DFT results

With HSE06 on r²SCAN geometries, we obtain for interstitial Mo in amorphous TiO2 (q = +4 e, Fermi level in mid-gap, arithmetic mean over the global-minimum sites of the cells) (remark: not checked against measurements; a learned potential made the glass; charge or spin leaves the guest in some cells; an electronic state is unsure) a solution energy referenced to the isolated Mo atom of -9.47 eV.
With r²SCAN with HSE06 band edges, we obtain for interstitial Pt in wurtzite GaN (space group P63mc) (in the growth that favours it most, with chemical potentials relative to the elements of -1.36 eV for Pt) (remark: a lower state may be missing; an unsure finite-size correction; not checked against measurements) a charge-state +4 formation energy (E_F at the VB maximum) of 5.96 eV and a charge-state +3 formation energy (E_F at the VB maximum) of 6.19 eV.